1. interstitial H near the interface of HfO2/SiO2 on Si0.75Ge0.25(001) strained to Si, 0.6 Å into the amorphous SiO2 from interface 4, the lower (001) face of Si0.75Ge0.25 against SiO2, bonded to 2 Si at charge +1, bonded to 1 Si at charge -1: HISS (remark: one site in one model; a lower state of another sort isn't counted; its depth differs with its charge; the same calculation in HSE06 missed its lab check) transition level above valence band of Si0.75Ge0.25 (+1/0) 0.29 eV, transition level above valence band of Si0.75Ge0.25 (0/-1) 1.02 eV
2. Ge vacancy near the interface of SiO2 on relaxed Si0.75Ge0.25(001), distance into Si₀.₇₅Ge₀.₂₅ from interface 1: 7.9 Å, first coordination shell of 1 Ge and 3 Si: TASK (remark: one site in one model; one charge is only metastable; the same calculation in HSE06 missed its lab check) transition level above valence band of Si0.75Ge0.25 (+2/+1) -0.58 eV, transition level above valence band of Si0.75Ge0.25 (+1/0) -0.09 eV
3. interstitial H near the interface of pseudomorphic Si0.75Ge0.25 on Si(001), 1.3 Å into the Si0.75Ge0.25 from interface 1, bonded to 2 Si at charge +1, bonded to 1 Si at charge -1: HSE06 (remark: one site in one model; a metastable level; this method missed its lab check) transition level above valence band of Si0.75Ge0.25 (0/-1) 0.34 eV, transition level below conduction band of Si0.75Ge0.25 (0/-1) 0.58 eV, transition level above valence band of Si (0/-1) 0.60 eV, transition level below conduction band of Si (0/-1) 0.53 eV